First-principles data

formula; space group; method; result
YSc₃In₂N₆; Amm2; AM05; mean electron effective mass 0.38 electron masses
Ca₂SnO₄; I4/mmm; HSE06+BSE; refractive index at 589 nm with excitons 2.027